formula	symmetry	system	theory	Seebeck coefficient with 10¹⁹ electrons per cm³ at 300 K by AMSET [μV/K]	peak power factor with electrons at 300 K by AMSET [μW/(cm K²)]	peak power factor with electrons at 300 K by AMSET along the best axis [μW/(cm K²)]	ratio of the best axis's peak power factor with electrons at 300 K by AMSET to the worst axis's at that doping	peak figure of merit with electrons at 300 K for an assumed lattice
Co4Sn3Ge3Te6	R-3	temperature: 300, bands: hse06, carriers: electrons, doping: 19	AMSET without the carriers' screening of phonons (r²SCAN's bands fitted to HSE06's, with spin-orbit coupling)	-471	39.4	47.7	1.4	0.81